## yttrium ruthenium gallium germanide (Y3RuGa3Ge2) (P-62m), (10-10) surface plane, slab thickness = 11.9 Å
DFT-r2SCAN results
calculated band gap: 0.00 eV

## intermetallic MgPd2Zn (Immm)
DFT-HSE06 results
calculated band gap: 0.00 eV